The (010) surface plane of FeCo$_{2}$Sn$_{2}$ (No. 51) (slab: large) was studied in RPBE, where its RPBE adsorption energy of H$_{2}$O equals -0.18 eV, its RPBE adsorption energy of NH$_{3}$ equals -0.52 eV and its E$_{ads}$(H$_{2}$O) − E$_{ads}$(NH$_{3}$) (RPBE) equals 0.344 eV.